InNaO [P4/mmm] (+0.5% biaxial strain in the (001) plane) was studied in PBE, where its V/N equals 17.9 Å3/atom.